Compound	Symmetry	System	Theory	Remark	Result
hexagonal LaPdHg	P-62m	r2SCAN lattice parameters and atomic positions	r2SCAN+SOC + Boltzmann transport with a constant mean free path	not checked against measurements	three-axis-averaged transverse orbital Δρ/ρ(0) at Bℓ = 100 T nm (ℓ the mean free path) 2.9 %; three-axis-averaged transverse orbital Δρ/ρ(0) at Bℓ = 1000 T nm (ℓ the mean free path) 59 %; orbital Δρ_∥/ρ_0 averaged over three axes at Bℓ = 100 T·nm 1.4 %; orbital Δρ_∥/ρ_0 averaged over three axes at Bℓ = 1000 T·nm 25 %
gaseous CaI	-	name: calcium monoiodide	binary-encounter-Bethe (BEB) theory on Hartree-Fock orbitals with an ωB97M-V threshold	not checked against measurements	rate coefficient for ionization by electron impact (Maxwell–Boltzmann distribution, k_BT_e = 2 eV) 3.2e-15 m³/s; rate coefficient for ionization by electron impact (Maxwell–Boltzmann distribution, k_BT_e = 3 eV) 1.3e-14 m³/s; rate coefficient for ionization by electron impact (Maxwell–Boltzmann distribution, k_BT_e = 5 eV) 4.5e-14 m³/s; rate coefficient for ionization by electron impact (Maxwell–Boltzmann distribution, k_BT_e = 10 eV) 1.4e-13 m³/s